DFT results

BaLuAgSe3 in Cmcm by r²SCAN+D3(BJ) -> formation energy from the elements -1.76 eV per atom
H2SiTe in Cm by SCAN+rVV10 (remark: doubtful: it relaxed to a cell whose proportions differ from the given one's by over 8%) -> mean atomic volume 23.9 Å³/atom